Calculated properties

When Co2Rh3NiAl6 in Immm is calculated with r2SCAN (remark: doubtful: it includes the strain energy of another functional's geometry), the enthalpy of mixing ΔH<sub>mix</sub> from the Immm end members Rh<sub>5</sub>NiAl<sub>6</sub> and Co<sub>5</sub>NiAl<sub>6</sub> is 27.12 meV/atom.
When Co<sub>3</sub>Rh<sub>2</sub>NiAl<sub>6</sub> in #71 is calculated with HSE06 (remark: doubtful: the cells may be in different spin or electronic states, so their differences needn't come from the stated change), the enthalpy of mixing ΔH<sub>mix</sub> from the Immm end members Rh<sub>5</sub>NiAl<sub>6</sub> and Co<sub>5</sub>NiAl<sub>6</sub> is 69.80 meV/atom.